free-standing ZrO2 slab (parent phase: polar orthorhombic Pca21, orientation: (101), cation layers: 8), polar axis ∥ c, 1 O removed and 1 NH put in instead at each surface of a 37 Å² cell
functional: r2SCAN+rVV10
remark: not checked against measurements; it may have no barrier to the lower form; only metastable
avg. cation Bader charge, cation layer no. 7 from positive polar face: 2.67 e
avg. cation Bader charge, cation layer no. 8 from positive polar face: 2.56 e

free-standing HfO2 slab (parent phase: polar orthorhombic Pca21, orientation: (101), cation layers: 8), c is the polar axis, no adsorbates, in-plane lattice allowed to relax, areas and surface polarity labels refer to the as-cut slab
functional: r2SCAN+rVV10
remark: not checked against measurements; the film left that phase as it relaxed, and what it became depends on the search
avg. cation Bader charge, cation layer no. 7 from positive polar face: 2.64 e
avg. cation Bader charge, cation layer no. 8 from positive polar face: 2.58 e